compound & space group & case & experimental value & method & remark & average electron effective mass [m_0] \\
\hline
LuYAl2O6 & Imm2 & - & - & DFT (PBEsol) & - & 0.78 \\
ordered In$_{0.25}$Ga$_{0.75}$N & P$\bar{6}$m2 & - & - & DFT (r2SCAN) & - & 0.12 \\
cubic perovskite calcium tin oxide & - & - & - & MS2 & - & 0.23 \\
rutile titania & P4$_2$/mnm & - & TiO2 (anatase, I41/amd): electron mass 1 m_e (smallest effective mass, slightly oxygen-deficient) & mBJ & doubtful & 0.85 \\
lithium bismuthate & R$\bar{3}$c & - & - & r2SCAN+rVV10 & - & 0.56 \\
ordered Mg$_{0.5}$Zn$_{0.5}$Se & P3m1 & +2.25% uniaxial strain along [11-20] & - & DFT (r2SCAN) & - & 0.16 \\
MgCdZnSe$_3$ & P3m1 & on the lattice of MgCdZnS3 & - & MS2 & - & 0.16 \\
InAlBN$_3$ & P3m1 & - & - & r2SCAN+rVV10 & - & 0.28 \\
sodium hydride & Fm$\bar{3}$m & -2.4% uniaxial strain along [001] & - & DFT (PBEsol) & - & 0.46 \\
LiCuH2 & I-42d & - & - & DFT (LDA) & - & 0.61 \\
ordered SnS$_{0.5}$Se$_{0.25}$Te$_{0.25}$ & Pm & +0.5% biaxial strain in the (100) plane & - & DFT (LDA) & - & 0.21 \\
barium chloride & P$\bar{6}$2m & -1.5% uniaxial strain along [11-20] & - & DFT (PBEsol) & - & 0.59 \\
ordered Sn$_{0.25}$Si$_{0.75}$C & Amm2 & +0.8% uniaxial strain along [100] & - & DFT (PBEsol) & - & 0.29 \\
Sc2Al3BN6 & P3m1 & - & - & revPBE & - & 2.02 \\
W$_3$S$_4$Se$_2$ & - & two-dimensional (2D) nanosheet & - & DFT (r2SCAN) & - & 0.31 \\
ordered In$_{0.5}$Sc$_{0.5}$N & P3m1 & - & - & DFT (LDA) & - & 0.22 \\
Ca2ScNbO6 & Pmm2 & - & - & DFT (PBEsol) & doubtful & 0.97 \\
Ga2SeS & - & sheet, +3% biaxial strain in its plane & - & PBE+SOC & - & 0.18 \\
ordered Ca$_{0.5}$Sr$_{0.5}$SnO$_3$ & P4/mmm & - & - & DFT (PBE) & - & 0.22 \\
Ag$_2$LiCl$_2$Br & P3m1 & - & - & GLLB-SC & - & 0.33 \\
K2CdSiSe4 & I-4 & - & - & DFT (LDA) & - & 0.25 \\
Ba$_2$CaTi$_3$O$_9$ & Amm2 & +1.5% biaxial strain in the (001) plane, other dimensions held & - & DFT (PBEsol) & - & 0.87 \\
WMo3S5Se3 & Cm & +2.4% biaxial strain in the (100) plane & - & DFT (PBE) & - & 0.56 \\
Na6ZnS4 & P63mc & - & - & r2SCAN+D3(BJ) & - & 0.30 \\
ordered Hf$_{0.75}$Ti$_{0.25}$S$_2$ & P$\bar{4}$m2 & - & - & WC & - & 0.18 \\
ZrSSe & - & two-dimensional (2D) nanosheet, +3% biaxial strain in its plane & - & optB88-vdW & - & 0.56 \\
MgZnGe2O6 & R3 & - & - & DFT (PBE) & - & 0.26 \\
BaCaTi2O6 & P4/mmm & at 8 GPa & - & GLLB-SC & - & 0.72 \\
ScB$_5$N$_6$ & Amm2 & - & - & PBE+D3(BJ) & - & 0.69 \\
InAl$_2$N$_3$ & Cc & +1.5% biaxial strain in the (010) plane & - & LAK & - & 0.27 \\
LuAP & R32 & - & - & DFT (PBE) & - & 0.39 \\
W3MoS8 & Pmm2 & - & - & PBE+D3(BJ) & doubtful & 0.61 \\